Simulation summary

## zirconium antimonide ZrSb (P6_3/mmc)
r2SCAN+rVV10 results
electrons per atom (filled shells, Zr 4d): 3.1
band centre from the Fermi level (filled shells, Zr 4d): -2.52 eV
electrons per atom (filled shells, Sb 5s): 1.5
band centre from the Fermi level (filled shells, Sb 5s): -9.98 eV
electrons per atom (filled shells, Sb 5p): 3.7
band centre from the Fermi level (filled shells, Sb 5p): -3.27 eV

## K3WS4 (Pnma)
r2SCAN+rVV10 results
electrons per atom (filled shells, K 3p): 6.0
band centre from the valence band top (filled shells, K 3p): -15.04 eV
electrons per atom (filled shells, W 5d): 4.7
electrons per atom (filled shells, S 3p): 4.8
band centre from the valence band top (filled shells, S 3p): -3.88 eV

## As4 O9 Y2 (P-1)
r²SCAN results
electrons per atom (filled shells, O 2p): 4.9
band centre from the valence band top (filled shells, O 2p): -3.14 eV

## potassium mercury tin bromide KHgSnBr5 (C2/c)
r2SCAN+rVV10 results
electrons per atom (filled shells, K 3p): 6.0
band centre from the valence band top (filled shells, K 3p): -13.27 eV
electrons per atom (filled shells, Hg 5d): 10
band centre from the valence band top (filled shells, Hg 5d): -6.66 eV
electrons per atom (filled shells, Sn 5s): 2.0
band centre from the valence band top (filled shells, Sn 5s): -5.07 eV

## intermetallic Sc4CuGaAl2 (R-3m)
r²SCAN results
electrons per atom (filled shells, Ga 4p): 2.5
band centre from the Fermi level (filled shells, Ga 4p): -2.74 eV
electrons per atom (filled shells, Al 3p): 2.6
band centre from the Fermi level (filled shells, Al 3p): -2.32 eV

## double perovskite Sr2YbNbO6
r²SCAN results
electrons per atom (filled shells, Yb 5d): 1.3
band centre from the valence band top (filled shells, Yb 5d): -2.93 eV
electrons per atom (filled shells, Yb 4f): 13
band centre from the valence band top (filled shells, Yb 4f): -1.24 eV
electrons per atom (filled shells, Nb 4d): 2.5
band centre from the valence band top (filled shells, Nb 4d): -3.89 eV

## Ta4Nb5Pd (P4/mmm)
r²SCAN results
electrons per atom (filled shells, Ta 5d): 4.0
band centre from the Fermi level (filled shells, Ta 5d): -1.72 eV
electrons per atom (filled shells, Nb 4d): 4.3
band centre from the Fermi level (filled shells, Nb 4d): -1.88 eV
electrons per atom (filled shells, Pd 4d): 9.1
band centre from the Fermi level (filled shells, Pd 4d): -3.97 eV

## Li1 Np1 O8 Sb2 (Cmmm)
r2SCAN+U results
electrons per atom (filled shells, Sb 5p): 1.1
band centre from the valence band top (filled shells, Sb 5p): -5.14 eV
electrons per atom (filled shells, O 2p): 4.9
band centre from the valence band top (filled shells, O 2p): -2.93 eV

## europium cobalt oxide Eu2Co3O8 (C2/m)
r2SCAN+U results
electrons per atom (filled shells, Eu 5d): 1.1
band centre from the valence band top (filled shells, Eu 5d): -3.40 eV
electrons per atom (filled shells, Eu 4f): 6.3
band centre from the valence band top (filled shells, Eu 4f): -0.66 eV
electrons per atom (filled shells, Co 3d): 7.1
band centre from the valence band top (filled shells, Co 3d): -2.71 eV

## TiTaMn2Ir2Al2 (P-4m2)
r²SCAN results
electrons per atom (filled shells, Ir 5d): 8.0
band centre from the Fermi level (filled shells, Ir 5d): -3.98 eV
electrons per atom (filled shells, Al 3p): 2.5
band centre from the Fermi level (filled shells, Al 3p): -3.94 eV

## Sc3IrGaAl2Ge2 (Amm2)
r²SCAN results
electrons per atom (filled shells, Ga 4p): 2.4
band centre from the Fermi level (filled shells, Ga 4p): -4.19 eV
electrons per atom (filled shells, Al 3p): 2.2
band centre from the Fermi level (filled shells, Al 3p): -4.32 eV
electrons per atom (filled shells, Ge 4s): 1.3
band centre from the Fermi level (filled shells, Ge 4s): -9.55 eV

## BiInSe2 (C2/m)
r2SCAN+rVV10 results
electrons per atom (filled shells, Bi 6s): 1.9
band centre from the Fermi level (filled shells, Bi 6s): -10.74 eV
electrons per atom (filled shells, Bi 6p): 2.8
band centre from the Fermi level (filled shells, Bi 6p): -2.70 eV
electrons per atom (filled shells, In 5s): 1.0
band centre from the Fermi level (filled shells, In 5s): -6.34 eV

## S6 Si1 Zn4 (Cc)
r²SCAN results
electrons per atom (filled shells, Zn 3d): 10
band centre from the valence band top (filled shells, Zn 3d): -6.16 eV
electrons per atom (filled shells, Si 3p): 2.3
electrons per atom (filled shells, S 3p): 5.0
band centre from the valence band top (filled shells, S 3p): -2.51 eV

## C7H11CuI2N2 (C2/m)
r2SCAN+rVV10 results
electrons per atom (filled shells, C 2p): 2.6
band centre from the valence band top (filled shells, C 2p): -6.37 eV
electrons per atom (filled shells, I 5p): 5.5
band centre from the valence band top (filled shells, I 5p): -2.51 eV

## Bi1 Hf1 O6 Sb1 (P-31c)
r²SCAN results
electrons per atom (filled shells, Bi 6s): 1.9
band centre from the valence band top (filled shells, Bi 6s): -8.45 eV
electrons per atom (filled shells, Bi 6p): 1.2
band centre from the valence band top (filled shells, Bi 6p): -4.25 eV
electrons per atom (filled shells, Hf 5d): 1.7
band centre from the valence band top (filled shells, Hf 5d): -3.81 eV

## MgHgZnF6 (P-31c)
r²SCAN results
electrons per atom (filled shells, Hg 5d): 9.9
band centre from the valence band top (filled shells, Hg 5d): -3.58 eV
electrons per atom (filled shells, Zn 3d): 10
band centre from the valence band top (filled shells, Zn 3d): -2.90 eV
electrons per atom (filled shells, F 2p): 5.8
band centre from the valence band top (filled shells, F 2p): -2.63 eV